r2SCAN+rVV10 predicts that triclinic Sb(CH3)(N3)2 (P-1) has an average volume of antimony atoms by Bader partitioning of 22.8 Å^3, an average volume of carbon atoms by Bader partitioning of 12.5 Å^3, an average volume of nitrogen atoms by Bader partitioning of 13.7 Å^3 and an average volume of hydrogen atoms by Bader partitioning of 6.3 Å^3. r2SCAN+rVV10 gives CsGdMnTe3 (Cmcm) an average volume of cesium atoms by Bader partitioning of 39.3 Å^3, an average volume of gadolinium atoms by Bader partitioning of 18.7 Å^3, an average volume of manganese atoms by Bader partitioning of 16.2 Å^3 and an average volume of tellurium atoms by Bader partitioning of 48.3 Å^3.